Simulation summary

Crystal; Space group; Functional; Formation energy [eV atom⁻¹]
GaTiTaO₆; #33; r2SCAN; -2.90
YAl₃Ge₃; #186; r2SCAN; -0.35
pyrochlore Lu₂V₂O₇; #227; HSE06; -3.12
Hf2MnIr; Fm-3m; r2SCAN; -0.61
Sc₂MgHf; #25; r2SCAN; 0.10
GdGaCl; #164; r²SCAN+rVV10; -1.61
Ca₃AlAs₃; #62; r²SCAN+rVV10; -1.27
BaMgF4; Cmc21; r2SCAN; -4.02
In₄SnBi₄; #87; r²SCAN+rVV10; 0.10
Hf₂TiC₂; #12; r2SCAN; -0.87
Sc2Pt; Pnma; r2SCAN; -1.05
TiPN₃; #15; r2SCAN; -1.02
LiGaGe; #186; r2SCAN; -0.32
CaPtSi₃; #107; r2SCAN; -0.68
TlCu₄Se₃; #123; r2SCAN; -0.24
ZnTiN₂ (zinc titanium nitride); #33; r2SCAN; -1.07